First-principles data

Pt4GeSi3 [Pm], -1.6% uniaxial strain along [010] by rSCAN => electronic density of states near the Fermi level (within about 0.2 eV) 0.233 states/eV per atom
alpha-NaFeO2-type lithium nickelate, (0001) biaxial strain, ε = -1.5% by DFT-PBE (remark: doubtful: the average over energy may be far from the value at the Fermi level itself, and can even change the other way) => electronic density of states near the Fermi level (within about 0.2 eV) 0.619 states/eV per atom
beta-GaNi by DFT-PBE => electronic density of states near the Fermi level (within about 0.2 eV) 0.450 states/eV per atom, Hill shear modulus 41.32 GPa, Hill-averaged Young's modulus 113.6 GPa, elastic stiffness constant C11 171.2 GPa, elastic stiffness constant C12 141.7 GPa, elastic stiffness constant C44 79.70 GPa
Hf2AuAl3 [R-3m], +2.4% biaxial strain in the (11-20) plane by PW91 => electronic density of states near the Fermi level (within about 0.2 eV) 0.689 states/eV per atom
rhombohedral SbScSeTe2 [#160] by LDA (VWN) (remark: doubtful) => electronic density of states near the Fermi level (within about 0.2 eV) 0.022 states/eV per atom
MoReS2Se2 [P-6m2], -0.5% biaxial strain in the (0001) plane by r²SCAN+D3(BJ) => electronic density of states near the Fermi level (within about 0.2 eV) 0.441 states/eV per atom, strain energy 0.505 meV/atom, average in-plane stress (σxx + σyy)/2 (tensile > 0) -0.827 GPa
rhombohedral PtRh [#166], [1-100]–[11-20] shear strain: +2.4% by DFT-r2SCAN => electronic density of states near the Fermi level (within about 0.2 eV) 1.635 states/eV per atom, mean magnitude of the group velocity on the Fermi surface 4.388 10⁵ m/s, strain energy 2.422 meV/atom, tangential stress 2.308 GPa
AgCu4 [C2/m], -1% biaxial strain in the (100) plane by DFT-r2SCAN => electronic density of states near the Fermi level (within about 0.2 eV) 0.281 states/eV per atom, strain energy 1.217 meV/atom, average in-plane stress (σxx + σyy)/2 (tensile > 0) -1.495 GPa
rock-salt niobium(IV) carbide [#225] by DFT (LDA) => electronic density of states near the Fermi level (within about 0.2 eV) 0.372 states/eV per atom, mean magnitude of the group velocity on the Fermi surface 8.000 10⁵ m/s
SeTeTi, nanosheet, in the MoSeTe lattice by WC => electronic density of states near the Fermi level (within about 0.2 eV) 0.830 states/eV per atom
cubic As4Cu3Mg3 [#215] by DFT-PBE => electronic density of states near the Fermi level (within about 0.2 eV) 0.505 states/eV per atom
tetragonal Hf3Si2 [#127] by SCAN => electronic density of states near the Fermi level (within about 0.2 eV) 0.655 states/eV per atom
MoNbSe4, nanosheet, +1.6% in-plane biaxial strain by DFT-r2SCAN => electronic density of states near the Fermi level (within about 0.2 eV) 0.530 states/eV per atom
1T-SSeTi [#156] by DFT (LDA) => electronic density of states near the Fermi level (within about 0.2 eV) 0.293 states/eV per atom, mean magnitude of the group velocity on the Fermi surface 3.878 10⁵ m/s
WReTe4 [P-6m2], at 1 GPa by rSCAN (remark: doubtful: the cells may be in different spin or electronic states, so their differences needn't come from the stated change) => electronic density of states near the Fermi level (within about 0.2 eV) 0.297 states/eV per atom
tetragonal Al3CuNi2 [#99] by LAK => electronic density of states near the Fermi level (within about 0.2 eV) 0.351 states/eV per atom
trigonal CuS2Ti [#164] by DFT-PBE => electronic density of states near the Fermi level (within about 0.2 eV) 0.650 states/eV per atom, mean magnitude of the group velocity on the Fermi surface 3.192 10⁵ m/s
hexagonal HfMoS4 [#187] by DFT (LDA) (remark: doubtful) => electronic density of states near the Fermi level (within about 0.2 eV) 0.143 states/eV per atom
rhombohedral CNTaW [#160], [0001] axis strained by +3%, remaining dimensions unchanged by DFT-PBEsol => electronic density of states near the Fermi level (within about 0.2 eV) 0.304 states/eV per atom, mean magnitude of the group velocity on the Fermi surface 6.708 10⁵ m/s, strain energy 12.10 meV/atom, uniaxial tensile stress (negative in compression) 11.90 GPa
rhombohedral Ag2CMg2O [#160], (0001) biaxial strain, ε = -0.8% by DFT-PBEsol => electronic density of states near the Fermi level (within about 0.2 eV) 0.263 states/eV per atom, strain energy 0.708 meV/atom, average in-plane stress (σxx + σyy)/2 (tensile > 0) -0.975 GPa
orthorhombic AgCu2Sn [#31], (001) biaxial strain, ε = +0.5% by PBE+rVV10L => electronic density of states near the Fermi level (within about 0.2 eV) 0.285 states/eV per atom
tetragonal HfNbO4 [#115], [001] axis strained by +2%, remaining dimensions unchanged by DFT-PBE => electronic density of states near the Fermi level (within about 0.2 eV) 0.652 states/eV per atom
orthorhombic AgC2Co [#38] by DFT-PBE => electronic density of states near the Fermi level (within about 0.2 eV) 0.750 states/eV per atom, mean magnitude of the group velocity on the Fermi surface 2.006 10⁵ m/s, spin polarisation near the Fermi level -48.95 %, largest local magnetic moment (spin contribution) 1.338 Bohr magnetons
CuZn4 [C2/m] by AM05 => electronic density of states near the Fermi level (within about 0.2 eV) 0.174 states/eV per atom